Simulation summary

Formula, Space group, Case, Method, Remark, Nuclear quadrupole coupling constant CQ of ⁴⁷Ti [MHz]
tetragonal strontium titanate, "I4/mcm, No. 140", "Pt_Ti center, charge -1, spin 1/2, about C1 symmetry, nucleus: Ti with 6 O at 1.81 to 2.06 Å, 3.94 Å from the atom with the most spin", DD-PBE0 on HSE06 geometries, not checked against measurements; some of the distortion may be the host's own, -32.7